Simulation summary

As migration by the interstitial mechanism in alpha-Al2O3 (space group R-3c) (path: the lowest for long-range travel, charge -1) was studied in DFT (PBEsol) (remark: not checked against measurements), where its minimum eigenvalue of ΔP_ij = P_ij(saddle) − ⟨P_ij(ground state)⟩, averaged over orientations, P being the elastic dipole tensor (positive for expansion) equals 1.0 eV, its ΔP_2 (ΔP_1 ≤ ΔP_2 ≤ ΔP_3), principal values of the saddle-point elastic dipole minus the orientation-averaged ground-state dipole, positive = expansive equals 3.9 eV and its maximum eigenvalue of the elastic dipole difference P_saddle − ⟨P_gs⟩, with ⟨ ⟩ the average over orientations (positive = expansive) equals 21.8 eV.